Calculations on vacancy-assisted diffusion of substitutional Sn on Au sites in fcc Au with r2SCAN meta-GGA yield a migration barrier (in all three dimensions) of 0.52 eV, a top of the highest hop in which the guest moves of 0.35 eV, an activation energy of diffusion of 0.75 eV, a vacancy formation energy of 0.46 eV and a solute-vacancy binding energy (positive if they attract) of 0.23 eV. In experiments on Au (Fm-3m), the activation energy of diffusion is 143 kJ/mol (for Sn, tracer diffusion).
With r2SCAN meta-GGA, we obtain for a small electron polaron in δ-BiB₃O₆ a trapping energy of 0.61 eV, a level below conduction band of 1.79 eV, a distortion energy of 1.18 eV and a hopping barrier of 0.26 eV.
With r²SCAN with HSE06 band edges, we obtain for a N vacancy (VN) in NbMg₂N₃ (space group C2/c, No. 15) (site 8f at 0.16 0.43 0.07, in the growth that favours it most) (remark: further charges may be stable) a formation energy with Fermi level in mid gap of 0.72 eV.
With r2SCAN meta-GGA, we obtain for a disordered solid solution of Ni₃Ge₀.₅Sn₀.₅ (space group Pm-3m, No. 221) a formation energy of -0.17 eV per atom.
With r2SCAN meta-GGA, we obtain for the (011) surface of NbV2B4 (space group Immm) (ending in B over B and V) a tensile surface stress averaged over directions of 1.1 N/m.
Calculations on orthorhombic LuLaO₃ with r²SCAN with HSE06 band edges yield a p type limit above valence band of 0.66 eV and a n type limit below conduction band of 1.01 eV.
Calculations on a native O interstitial (Oᵢ) in Ba₃As₂P₄O₁₆ (space group C2/c, No. 15) with r²SCAN with HSE06 band edges (remark: further charges may be stable) yield a transition level above valence band (0/-2) of 2.91 eV and a transition level below conduction band (0/-2) of 3.26 eV.
With r²SCAN on a learned potential's paths, we obtain for Zr vacancy hopping in alpha-Zr (path: the easiest) a migration barrier of 0.68 eV.
With HSE06 hybrid DFT, we obtain for substitutional F on the O site (FO) in double perovskite YSr₂SbO₆ (site 4e at 0.19 0.02 0.27) a transition level above valence band (+1/-1) of 4.26 eV and a transition level below conduction band (+1/-1) of 1.51 eV.
With r²SCAN with HSE06 band edges, we obtain for a N antisite on the B site (NB) in BN (space group F-43m, No. 216) a transition level above valence band (+2/+1) of 1.53 eV, a transition level below conduction band (+2/+1) of 4.26 eV, a transition level above valence band (+1/0) of 3.05 eV, a transition level below conduction band (+1/0) of 2.75 eV, a transition level above valence band (0/-1) of 4.69 eV and a transition level below conduction band (0/-1) of 1.11 eV.
Calculations on BiTi(0001) surface (space group P6₃/mmc, No. 194) (terminated by half a layer of Bi, with Ti beneath) with r2SCAN meta-GGA yield an outer atoms move out from slab middle (Bi) of 0.18 Å.
Calculations on SrCaCuP₂O₈(010) surface (space group P-1, No. 2) (terminated by O (out of SrO), with PO (out of CaPO₂), O, CaO (out of CaPO₂), O, Sr (out of SrO) and Cu beneath, from the bulk band edges) with HSE06 hybrid DFT yield an electron affinity of 6.20 eV.
Calculations on a Te antisite on the Zn site (TeZn) in ZnMgTe₂ (space group P-4m2, No. 115) with r²SCAN+rVV10 with HSE06 band edges (remark: further charges may be stable) yield a unpaired electrons (charge +2) of 0.00, a unpaired electrons (charge +1) of 1, a unpaired electrons (charge 0) of 0.00 and a unpaired electrons (charge -2) of 0.00.
Calculations on Zn₃Te₂Se(13-3) surface (space group Cc, No. 9) (terminated by half a layer of Zn, with Zn beneath, from the bulk band edges) with r²SCAN+rVV10 yield an electron affinity of 3.70 eV.
Calculations on the (10-14) face of spherocobaltite (CoCO₃) (O-terminated, with CoCO beneath) with r²SCAN+U yield a surface energy of 0.57 J/m².
With r2SCAN meta-GGA, we obtain for a neutral Ca vacancy (VCa) in MgCa₂O₃ (space group P-3m1, No. 164) (Ca-rich) a formation energy of 8.73 eV.
Calculations on substitutional Ge on the Al site next to substitutional Ge on the Al site (GeAl–GeAl) in α-Al₂O₃ (space group R-3c, No. 167) with HSE06 hybrid DFT yield a net spin moment (charge +2) of 0 μB, a net spin moment (charge 0) of 0 μB and a net spin moment (charge -2) of 0 μB.
Calculations on substitutional Zr on the La site (ZrLa) in PdZnLa₂O₆ (space group P2₁/c, No. 14) with r²SCAN with HSE06 band edges (remark: further charges may be stable) yield a unpaired electrons (charge +1) of 0.00 and a unpaired electrons (charge 0) of 1.
Calculations on C₇H₅LaO₇S(1-10) surface (space group P-1, No. 2) (terminated by 2 H (out of 3 H), with H (out of 3 H) and CHO₂ beneath, from the bulk band edges) with HSE06 hybrid DFT yield an ionization energy of 6.50 eV.
With HSE06 hybrid DFT, we obtain for a native Ba interstitial (Baᵢ) in Ba₅Si₂N₆ (space group P2₁2₁2₁, No. 19) (remark: further charges may be stable) a transition level above valence band (+2/+1) of 1.97 eV, a transition level below conduction band (+2/+1) of 0.50 eV, a transition level above valence band (+1/0) of 2.32 eV and a transition level below conduction band (+1/0) of 0.16 eV.
Calculations on the (001) surface of BaSrNb4O12 (space group P4/mmm) (ending in half a plane of SrO2 over Nb2O4) with r2SCAN meta-GGA yield a computed gap at face of 1.77 eV.
With HSE06 hybrid DFT, we obtain for a Cu vacancy (VCu) in AlZn₂CuS₄ (space group I-42m, No. 121) a transition level above valence band (0/-1) of 0.18 eV and a transition level below conduction band (0/-1) of 2.90 eV.
With r²SCAN+rVV10 with HSE06 band edges, we obtain for substitutional vanadium on the Cu site in CdCu₂GeTe₂Se₂ (space group C2, No. 5) (in the growth that favours it most) (remark: further charges may be stable) a formation energy with Fermi level in mid gap of 1.81 eV.
Calculations on substitutional N on the O site (NO) in calcite-type InBO₃ (space group R-3c, No. 167) (in the growth that favours it most) with r²SCAN with HSE06 band edges yield a formation energy with Fermi level in mid gap of 2.39 eV.